First-principles data

monoclinic Li2CrUSe4 in P2/m | r²SCAN | local magnetic moment on Cr: 3.44 Bohr magnetons | local magnetic moment on U: 2.27 Bohr magnetons
monoclinic RbNaPaS3 in P21/m | r2SCAN+rVV10 | local magnetic moment on Pa: 0.89 Bohr magnetons